Calculated properties

4H-carborundum, substitutional yttrium on the carbon site (Y(C)), Wyckoff 2a site with 4 Si neighbours, mean distance 1.89 Å, under the most favourable growth conditions, Δμ_Y = -1.62 eV and Δμ_C = -0.4 eV relative to the elemental phases by r2SCAN with HSE06 band edges (remark: an unsure finite-size correction; not converged with the cell's size; not checked against measurements) → formation energy with Fermi level at valence band top (charge +5) 5.44 eV
a-In–Ga–Zn–O with cation ratio In:Ga:Zn = 4:1:1, H atom (neighbours In at 1.95 Å (which has 5 O), In at 2.00 Å (5 O), In at 2.29 Å (4 O); nearest O at 2.83 and 2.87 Å) at an O vacancy holding two H (charge 0; as two H on metals; the missing O was bonded to 3 In and 1 Zn; nearest metals In at 2.1 Å, In at 2.1 Å, In at 2.1 Å, In at 3.3 Å and In at 3.8 Å) by r2SCAN meta-GGA (remark: such values missed their lab check, which had only other elements; a learned potential made the glass; includes a lasting rearrangement of the glass) → quadrupole coupling C_Q of ²H 0.041 MHz, field-gradient asymmetry η 0.66
SiF3CH3* → SiF2CH3* + F* on the Si-terminated tetragonal WSi2(112) surface by harmonic transition-state theory on r2SCAN+rVV10//rev-vdW-DF2 (remark: the same calculation in rev-vdW-DF2 missed its lab check on barriers) → log10 of the forward rate constant in s⁻¹ (200 °C) 2.5, log10 of the forward rate constant in s⁻¹ (300 °C) 4.1, log10 of the forward rate constant in s⁻¹ (400 °C) 5.3, log10 of the backward rate constant in s⁻¹ (300 °C, per site at unit coverages) -3.6, log10 of the reaction probability per collision from the gas (300 °C) -8.7
W(110) with 3.5 Cl per nm² on its terrace, etch step *WCl5 + *Cl → WCl6(g) (the W is an adatom, and takes Cl from the terrace), 1.13 nm² cell by r2SCAN+rVV10 (remark: not checked against measurements) → reaction energy (to the separated products) 7.72 eV
clean, distorted cubic TaN(100) surface, Si atom (in ClH2Si; bonded to 2 H and Cl, and to Ta of the surface) of reacted SiH2Cl2 (split into ClH2Si (on Ta) and Cl (on Ta)), at a coverage of 0.65/nm² by r2SCAN ΔSCF on r2SCAN+rVV10 geometries (remark: not checked against measurements; the thin slab distorts; the surface is metastable, as it has a lower form; the slab is probably too thin, so it may be 0.4 eV off; other products may be lower) → core-level Si 2p3/2 binding-energy shift (relative to Si bonded to 2 H and 2 Cl in gaseous SiH2Cl2, after adding the adsorbate-free surface's work function) -5.04 eV, initial-state part of the Si 2p3/2 shift (relative to Si bonded to 2 H and 2 Cl in gaseous SiH2Cl2, after adding the adsorbate-free surface's work function) -2.16 eV, final-state (screening) part of the Si 2p3/2 shift (relative to Si bonded to 2 H and 2 Cl in gaseous SiH2Cl2, after adding the adsorbate-free surface's work function) -2.88 eV
uncovered (111) face of CoSi2 with a terminal silicon–cobalt–silicon trilayer, intact adsorbed PH3, at a coverage of 0.91/nm² by r2SCAN on r2SCAN+rVV10 geometries → work function with the adsorbate 4.73 eV
clean (110) surface of NiAl, Cl atom (in Cl3Si; bonded to Si; one of 2 alike) of reacted SiCl4 (split into Cl3Si (on Al and Ni) and Cl (on Al and Ni)), at a coverage of 1.08/nm² by r2SCAN+rVV10 (remark: other products may be lower) → bond length Cl-Si 2.07 Å, height above the adsorbate-free surface's top heavy atom 3.3 Å
freestanding HfO2 membrane with (110) faces and 6 cation layers, derived from the tetragonal P42/nmc polymorph, reference cell for hkl: 3.6 × 3.6 × 5.2 Å, adsorbate loading per face: 1 H2O per 26 Å² by LDA on r2SCAN+rVV10 geometries (remark: not checked against measurements; it may have no barrier to the lower form; sensitive to the arrangement of H; only metastable) → magnitude of the difference between its faces' vacuum levels 0.03 eV
CHOH on O-precovered Mo(110) (10.7 O/nm²), surface cell area 1.12 nm² by RPBE//rev-vdW-DF2 (remark: the same calculation in rev-vdW-DF2 missed its lab check on clean surfaces; an adsorbed state may be short-lived; the layer has a lower arrangement that the search missed) → change in adsorption energy from the clean surface (positive if weaker) 0.39 eV
fcc Cu(111) / Nb-terminated A15 Nb3Al(001) junction, written bottom/top, 15:3 surface unit cells matched, mismatch strain up to 1.7%, each crystal twisted by 16° from the previous one (close-packed rows) by r2SCAN meta-GGA (remark: an idealized interface) → net Bader charge per area of the lower Cu -5.8 e/nm², net Bader charge per area of the upper Nb3Al 5.8 e/nm²
beta-trisilicon tetranitride, substitutional gallium on the silicon site (Ga(Si)), charge 0, spin 1/2, about Cs symmetry, nucleus: Si with 4 N at 1.69 to 1.75 Å, 4.45 Å from the atom with the most spin, mean of 2 alike by DD-PBE0 on HSE06 geometries → net spin on the atom (in its Voronoi cell) 0.000 electrons
CHCHO* fragmentation step giving HCO* + CH* on an Cu(111) slab by optB88-vdW//rev-vdW-DF2 (remark: the same calculation in rev-vdW-DF2 missed its lab check) → activation barrier from the adsorbed reactant 1.89 eV
CH3NH* → CH3* + NH* on Ni-terminated δ-Ni2Si(100) (lattice parameters b < a < c) by r2SCAN+rVV10//rev-vdW-DF2 (remark: not checked against measurements) → reaction energy (each species adsorbed separately) 0.21 eV
clean wurtzite ZnO(10-10), N atom (in C6H18HfN3; bonded to 2 C and Hf, and to Zn of the surface; one of 2 alike) of the adsorbed product of the step Hf(NMe2)4 → Hf(NMe2)3* + NMe2*, at a coverage of 0.75/nm² by PBEsol ΔSCF on r2SCAN+rVV10 geometries (remark: not checked against measurements; the product may have lower forms) → core-level N 1s binding-energy shift (relative to N bonded to 2 C and Hf in gaseous Hf(NMe2)4) 0.60 eV
gaseous CFI3, name: fluorotriiodomethane by binary-encounter-Bethe (BEB) theory on Hartree-Fock orbitals with an ωB97M-V threshold (remark: not checked against measurements) → peak total electron-impact ionization cross section 17.1 Å², electron energy at the peak of the ionization cross section 60 eV
elemental tantalum (Ta) (Im-3m), suspended (111)-oriented film, 1.15 nm in thickness,, 12-monolayer film, J ∥ [1-21], 300 K by RPBE on rescaled r2SCAN geometries (remark: not checked against measurements; functionals differ widely on its moments) → ballistic conductance per width 8.30 G₀/nm, ballistic conductance per cross-sectional area 0.556 ×10¹⁵ S/m², ratio to the bulk's ballistic conductance per area 0.327, ratio to the bulk's conductivity (at the same constant relaxation time) 0.121
substitutional nitrogen impurity (N_O) in amorphous In-Ga-Zn-O of composition In:Ga:Zn = 1:3:2, O site, d(O–Ga) = 1.82, 1.83 Å and d(O–Zn) = 1.99 Å in the pristine structure, EF = E_CBM, chemical potentials from ½N2 and ½O2 by DD-PBE0 (remark: a learned potential made the glass; not checked against measurements, and a related check on crystals missed; one site in one model) → formation energy (charge +1) 6.52 eV, formation energy (charge -1) 3.06 eV
Zr3AlN (Cmcm), r2SCAN-relaxed structure, a < c < b by DFT (PBEsol) → ballistic conductance per area (across the (001) plane) 0.432 ×10¹⁵ S/m², ballistic conductance per area (across the (100) plane) 0.700 ×10¹⁵ S/m², ballistic conductance per area (across the (010) plane) 0.238 ×10¹⁵ S/m², ballistic conductance per area (across the (110) plane) 0.677 ×10¹⁵ S/m², ballistic conductance per area (across the (101) plane) 0.675 ×10¹⁵ S/m², ballistic conductance per area (across the (011) plane) 0.385 ×10¹⁵ S/m²
densified vitreous SiO2, one H2O molecule, at the minimum-energy site of one simulation cell, centre 2.16 Å from the closest atom of the guest-free glass, closest contact H···O = 1.71 Å by r2SCAN+rVV10 (remark: not checked against measurements; the glass is a bond-switching model) → solution energy (from the free gas, negative if bound) -0.60 eV, zero-point correction to the solution energy 0.16 eV
subsurface interstitial O under the Rh(111) surface, the most weakly bound atom of an adsorbed layer of 10.6 O atoms/nm² (6 per cell), with the others left on the surface, most stable site 2.15 to 4.3 Å deep by rev-vdW-DF2 (remark: this method missed its lab check on pure metals) → energy relative to O on the surface 2.21 eV
aqueous reaction HF + H16Si10 (SMILES [SiH2]1[SiH]2[SiH2][SiH]3[SiH2][SiH]1[SiH2][SiH]([SiH2]2)[SiH2]3) → H15FSi10 (SMILES F[SiH]1[SiH]2[SiH2][SiH]3[SiH2][SiH]([SiH2]2)[SiH2][SiH]1[SiH2]3) + H2, pure water as a continuum only, non-dissociated solutes at 1 mol/L by ωB97M-V/C-PCM//B3LYP-D4 (remark: checked against only a few measurements) → Gibbs energy of reaction at 25 °C -79.5 kJ/mol
H at the coincidence interface of Cu(111) with N-terminated WC-type TaN(0001), one solute atom per 0.66 nm², matched at 4:3 surface cells, rotated by 30°, TaN strained by -0.6% and -0.6% by DFT (PBEsol) (remark: the same calculation in r2SCAN missed its lab check; an idealized interface, with no sites tried inside the TaN; the fracture surfaces are metastable) → Rice-Wang change in the work of separation per solute atom (negative if embrittling) (solute on the Cu fracture surface) -0.73 eV
molybdenum monophosphide (MoP) (P-6m2), suspended (0001)-oriented film, 1.11 nm in thickness,, ordered array of 5.5 fluorine adatoms per nm² on the upper face of 7 atomic layers ending in molybdenum on both sides by PBEsol on rescaled r2SCAN geometries (remark: this method missed its lab check on elements' work functions) → work function (mean of the top and bottom faces) 4.40 eV
regular As-As bond near the Al2O3/As-terminated In0.5Ga0.5As(001) interface, 1.2 Å into the In0.5Ga0.5As from interface 1, the upper As-terminated (001) face of In0.5Ga0.5As against Al2O3, at a site bonded to 1 As + 1 Ga + 1 In by HSE06 hybrid DFT (remark: one site in one model; one charge is only metastable; this method missed its lab check) → transition level above valence band of In0.5Ga0.5As (+2/+1) -0.19 eV, transition level below conduction band of In0.5Ga0.5As (+2/+1) 0.71 eV, transition level above valence band of amorphous Al2O3 (+2/+1) 3.88 eV, transition level below conduction band of amorphous Al2O3 (+2/+1) 1.56 eV, transition level above valence band of In0.5Ga0.5As (+1/0) -0.18 eV, transition level below conduction band of In0.5Ga0.5As (+1/0) 0.70 eV
dissociation of CF3CF2CH3 into CH3CFCF3 and F in the gas phase, parent molecule: 1,1,1,2,2-pentafluoropropane by ωB97M-V//ωB97X-D3(BJ) (remark: not checked against measurements) → bond dissociation energy at 0 K 5.10 eV
gas-phase reaction PH2(OtBu) → PH2 + OtBu by r2SCAN-D4//PBE0-D3(BJ) (remark: not checked against measurements) → bond dissociation enthalpy at 298 K 300.6 kJ/mol
splitting of the silicon model compound SiH2(OH)-SiF3 at the Si-Si bond by HF in water, 3 additional explicit water molecules, 1 M etchant, associative mechanism by ωB97M-V/SMD//B3LYP-D4 (remark: this method missed its lab check; the change with temperature is unreliable) → Gibbs energy barrier at 80 °C (largest rise from the reactants or any minimum reached first, even off the path) 41.4 kJ/mol, log10 of the Eyring rate per bond in s⁻¹ (80 °C, 1 mol/L of etchant) 6.8
a-In–Ga–Zn–O with cation ratio In:Ga:Zn = 2:2:1, O atom (bonded to 2 In and 1 Ga at 1.88 to 2.06 Å), quenched structure 5, no defects by r2SCAN with semicore states (remark: such values missed their lab check; a learned potential made the glass) → quadrupole coupling C_Q of ¹⁷O 5.65 MHz
barium-doped Hf0.75Zr0.25O2 in the polar Pca2_1 phase, Ba on 3.12% of cation sites with compensating V_O on 1.56% of O sites, relaxed lattice parameters and positions (zero stress), one Hf23Zr8BaO63 SQS, no configurational averaging by r2SCAN+rVV10 (remark: not checked against measurements) → Hill bulk modulus 207 GPa, Hill shear modulus 110 GPa
reaction SiClN(C(CH3)(NCH3))(CH3)* → Me-amd* + SiCl* on Sc/Si-terminated ScSi(010) (axes c < a < b), Me-amd: N,N'-dimethylacetamidinate by harmonic transition-state theory on RPBE//rev-vdW-DF2 (remark: the program warned about an electronic state; the barrier may be far too high, as the path may not begin at the reactant's lowest pose; no saddle was found on the path; further bonds break past the saddle) → log10 of the forward rate constant in s⁻¹ (200 °C) 7.6, log10 of the forward rate constant in s⁻¹ (300 °C) 8.7, log10 of the forward rate constant in s⁻¹ (400 °C) 9.4
dissociation of CHCl2I into CCl2I and H in the gas phase by ωB97M-V//ωB97X-D3(BJ) (remark: not checked against measurements) → bond dissociation energy at 0 K 3.91 eV
gaseous SiH3SiH, name: silylsilylene by PBE0-D3(BJ)//ωB97X-D3(BJ) → vertical ionization energy 8.69 eV, adiabatic ionization energy 8.14 eV